Compound, Symmetry, System, Functional, Remark, ²⁵Mg Fermi contact term a_iso [MHz], Anisotropic ²⁵Mg hyperfine coupling constant b (A∥ = a + 2b) [MHz]
β-Ga2O3, C2/m, "In on Ga's site next to Mg on Ga's site, charge +1, spin 1, on the Ga site with 6 O at a mean 2.00 Å and the Ga site with 6 O at a mean 2.00 Å, about C1 symmetry, nucleus: Mg with 6 O at 1.96 to 2.15 Å, part of the defect, 2.15 Å from the atom with the most spin", DD-PBE0 on HSE06 geometries, the isotropic part lacks core polarization, 1.98, 0.14